Simulation summary

According to HSE06 at r2SCAN's lattice, O on As's site in zinc-blende GaAs (F-43m) (charge +1, C3v symmetry) has a ⟨d(O–Ga)⟩ (defect O, 3 neighbors, 64-site cell, 1 k-point) of 2.017 Å.